First-principles data

We ran LDA on tetragonal Al₂SiS (I-42d) and found that its direction-averaged hole mass mh (harmonic mean) is 0.586 m_e.